Compound & System & Theory & Remark & Result \\
\hline
amorphous Ga-Zn oxide (Ga:Zn = 2:1) & O atom (bonded to 2 Ga and 1 Zn; 2.75 Å from the defect) at an O vacancy holding two H (charge 0; as two H on metals; the missing O was bonded to 2 Ga and 1 Zn; nearest metals Ga at 2.0 Å, Zn at 2.0 Å, Ga at 2.3 Å, Ga at 3.2 Å and Ga at 3.2 Å) & LAK on r2SCAN geometries & such values missed their lab check; a learned potential made the glass & electric quadrupole coupling constant C_Q of the O-17 nucleus 5.21 MHz \\
amorphous oxide of In and Ga in the atomic ratio 2:1 & O atom (bonded to 2 In and 1 Ga at 1.84 to 2.11 Å), sample 3, generated by quenching, no defect introduced & r2SCAN with semicore states & such values missed their lab check; a learned potential made the glass; the sign means little, as η is near 1 & electric quadrupole coupling constant C_Q of the O-17 nucleus -4.09 MHz \\
a-InGaZnO (In:Ga:Zn = 4:1:1) & O atom (bonded to 4 In; 2.67 Å from the defect) at an O vacancy holding one H (charge -1; as H on metal; the missing O was bonded to 4 In; nearest metals In at 1.8 Å, In at 2.1 Å, In at 2.5 Å, In at 2.5 Å and Ga at 3.4 Å) & DFT (r2SCAN) & such values missed their lab check; a learned potential made the glass; it may ionize in a larger cell; metals trap two of the electrons, and in HSE06 such forms are almost never as stable as charge +1; the sign means little, as η is near 1 & electric quadrupole coupling constant C_Q of the O-17 nucleus -1.69 MHz; asymmetry parameter of the nuclear quadrupole interaction 0.95 \\
amorphous oxide of Ga and Zn in the atomic ratio 1:2 & O atom (bonded to 1 Ga and 3 Zn; 3.82 Å from the defect) at interstitial H (charge -1; as a hydroxyl; nearest metals Zn at 2.2 Å, Zn at 2.4 Å, Zn at 2.5 Å, Zn at 2.6 Å and Zn at 2.7 Å) & LAK on r2SCAN geometries & such values missed their lab check; a learned potential made the glass; metals trap two of the electrons, and in HSE06 such forms are almost never as stable as charge +1; includes a lasting rearrangement of the glass; the sign means little, as η is near 1 & electric quadrupole coupling constant C_Q of the O-17 nucleus 2.91 MHz \\